Computed values

| crystal | theory | result |
|---|---|---|
| Tl knocked out of AlSb at −1.6% strain | VASP (LDA) | minimum kinetic energy an atom needs to be displaced from its lattice site 8.73 eV; threshold electron energy E$_{th}$ for atomic displacement 534 keV; Frenkel defect energy 3.69 eV; defect-pair relaxation volume V$_{rel}$ -15.1 Å³ |
| Tl PKA in GaSb (ε = −1%) | VASP (LDA) | minimum kinetic energy an atom needs to be displaced from its lattice site 8.82 eV; threshold electron energy E$_{th}$ for atomic displacement 538 keV; Frenkel defect energy 2.98 eV; activation barrier for pair recombination 0.678 eV |
| Cd PKA in GaP (ε = +0.5%) | VASP (LDA) | minimum kinetic energy an atom needs to be displaced from its lattice site 9.21 eV; threshold electron energy E$_{th}$ for atomic displacement 351 keV; Frenkel defect energy 4.51 eV; activation barrier for pair recombination 0.304 eV |
| Al knocked out of GaP at −1% strain | VASP (LDA) | minimum kinetic energy an atom needs to be displaced from its lattice site 9.61 eV; Frenkel defect energy 5.03 eV; activation barrier for pair recombination 0.567 eV; defect-pair relaxation volume V$_{rel}$ -5.85 Å³ |
| Tl PKA in InP (ε = −1.72%) | PBEsol Born-Oppenheimer dynamics | minimum kinetic energy an atom needs to be displaced from its lattice site 8.40 eV |
| Cd PKA in GaSb (ε = −1%) | VASP (LDA) | minimum kinetic energy an atom needs to be displaced from its lattice site 6.38 eV; threshold electron energy E$_{th}$ for atomic displacement 260 keV; activation barrier for pair recombination 0.257 eV; defect-pair relaxation volume V$_{rel}$ -16.3 Å³ |
| Sn knocked out of GaAs at +1.5% strain | VASP (LDA) | minimum kinetic energy an atom needs to be displaced from its lattice site 11.3 eV; threshold electron energy E$_{th}$ for atomic displacement 431 keV; Frenkel defect energy 5.34 eV; defect-pair relaxation volume V$_{rel}$ 1.79 Å³ |
| Tl PKA in GaAs (ε = +1%) | PBEsol Born-Oppenheimer dynamics | minimum kinetic energy an atom needs to be displaced from its lattice site 7.67 eV |
| Hg PKA in AlSb (ε = −2.5%) | PBEsol Born-Oppenheimer dynamics | minimum kinetic energy an atom needs to be displaced from its lattice site 5.06 eV |
| InSb with one Tl atom knocked off its site | VASP (LDA) | minimum kinetic energy an atom needs to be displaced from its lattice site 6.30 eV; threshold electron energy E$_{th}$ for atomic displacement 417 keV; activation barrier for pair recombination 0.640 eV; defect-pair relaxation volume V$_{rel}$ -22.4 Å³ |
| Tl PKA in AlAs (ε = −1.6%) | VASP (LDA) | minimum kinetic energy an atom needs to be displaced from its lattice site 12.6 eV; threshold electron energy E$_{th}$ for atomic displacement 698 keV; Frenkel defect energy 5.81 eV; defect-pair relaxation volume V$_{rel}$ -6.50 Å³ |
| Ga PKA in InP (ε = −2%) | VASP (LDA) | minimum kinetic energy an atom needs to be displaced from its lattice site 8.52 eV; Frenkel defect energy 4.43 eV; activation barrier for pair recombination 0.578 eV; defect-pair relaxation volume V$_{rel}$ -9.81 Å³ |